First-principles data

formula; space group; case; theory; remark; result
Ca₄Ti₃O₁₀ (calcium titanium oxide); I4/mmm; at 20 GPa; TPSSh; -; calculated smallest valence-to-conduction band gap at the same k-point 3.341 eV
Hf₂Zr₃N₄ (hafnium zirconium nitride); P-3m1; under biaxial strain of +3% in the (0001) plane; rSCAN; -; calculated band gap 0.00 eV
WHfS₂Te₂; P-3m1; at 4.5 GPa; DFT-LDA; -; average DOS within approximately ±0.4 eV of the Fermi level 0.425 states/eV per atom
LiAs₃O₈; C2/m; under biaxial strain of +1.5% in the (001) plane; HSE06 hybrid DFT; -; calculated smallest valence-to-conduction band gap at the same k-point 2.938 eV
BaLa₂Se₃ (barium lanthanum selenide); P-3m1; -; r2SCAN meta-GGA; -; average volume per atom 30.7 A^3/atom
PNO₂F₆; C2/m; (001) in-plane biaxial strain of +2%, no out-of-plane cell relaxation; r²SCAN+D3(BJ); -; "mean nearest-neighbour distance 1.473 Å; shortest F nearest-neighbour distance 1.611 Å; maximum first-shell F–neighbour separation r_max 1.625 Å"
Cu₂ZnSiO₄; C2/m; -; GGA-PBEsol; -; average volume per atom 10.3 A^3/atom
Mg₂Zn₃S₄Se; Imm2; -; r2SCAN meta-GGA; -; formation energy -1.20 eV per atom
GeSc4STe6; P-3m1; -; r²SCAN+rVV10; -; formation energy -1.24 eV per atom
U₂Co₃Si (uranium cobalt silicide); P6₃/mmc; -; DFT-LDA; -; "average DOS within approximately ±0.4 eV of the Fermi level 1.592 states/eV per atom; largest atomic spin magnetic moment 0.000 μB"
intermetallic CaTiIrAl; P4/nmm; under biaxial strain of -1% in the (110) plane; HSE06 hybrid DFT; -; calculated band gap 0.00 eV
ordered HgSe₀.₅Te₀.₅; R3m; -; DFT-LDA; -; average volume per atom 29.7 A^3/atom
La₅InSe₄ (lanthanum indium selenide); I4/m; uniaxial [110] strain of +2%, laterally clamped; PET-OMat-S (machine-learned potential); -; "strain-induced change in total energy 3.736 meV atom⁻¹; uniaxial stress σ (positive in tension) 1.941 GPa"
Mg2CdHg3O6; C2/m; -; GW (G0W0@PBE); -; calculated smallest valence-to-conduction band gap at the same k-point 3.055 eV
intermetallic Mo₂Pt₃; P3m1; at 12 GPa; EAM (force field); -; average volume per atom 14.7 A^3/atom
intermetallic CuAg₇; Fm-3m; -; GGA-PBEsol; -; formation energy 0.04 eV per atom
Ag₂Bi₂ZrO₄Se₂; I4/mmm; under biaxial strain of -1.5% in the (001) plane; r2SCAN meta-GGA; -; out-of-plane strain ε_⊥ for the (001) orientation 1.181 %
intermetallic VFeCoNi; Pmmm; -; r2SCAN meta-GGA; doubtful; total magnetic moment per atom 0.46 μB/atom
Sr₃Hf₂S₇ (strontium hafnium sulfide); I4/mmm; -; vdW-DF; doubtful: it includes the strain energy of another functional's geometry; formation energy -2.16 eV per atom
Sc5P4Sb; R-3m; -; SevenNet-l3i5 (machine-learned potential); -; average volume per atom 19.9 A^3/atom
Hf₄ZrS₉Te; P3m1; (0001) in-plane biaxial strain of +1%, no out-of-plane cell relaxation; HSE06+D3(BJ); -; average DOS within approximately ±0.4 eV of the Fermi level 0.147 states/eV per atom
intermetallic Ti₄MoAl₃; P4/mmm; -; PET-OMat-S (machine-learned potential); -; softest optical mode frequency at q = 0 (negative if unstable) 96.04 cm⁻¹
Sn₂Sb₂Te₃S₂; Cm; under biaxial strain of -4.5% in the (100) plane; optB88-vdW; -; calculated band gap 0.00 eV
Sc₂S₃ (scandium sulfide); Fddd; under biaxial strain of -1.2% in the (001) plane; SevenNet-l3i5 (machine-learned potential); -; average volume per atom 21.1 A^3/atom